| Crystal | Symmetry | Theory | Effective mass of electrons [m_0] |
|---|---|---|---|
| NiGa2Cl8 | C2/c | r²SCAN+U+rVV10 | 32.00 |
| KNa2Sb | Fm-3m | r²SCAN+rVV10 | 0.15 |
| NiC4O4·4H2O | C2/c | r²SCAN+U+rVV10 | 3.50 |
| Cs2(O2)Cl | C2/m | r²SCAN+rVV10 | 6.10 |
| SrSi(BO3)2 | R-3 | DFT (r2SCAN) | 1.80 |
| MnNbF6 | P-1 | r²SCAN+U | 44.00 |
| ZnSiAsP | I2_12_12_1 | DFT (r2SCAN) | 0.41 |
| MgMnWO6 | P4_2nm | r²SCAN+U | 1.30 |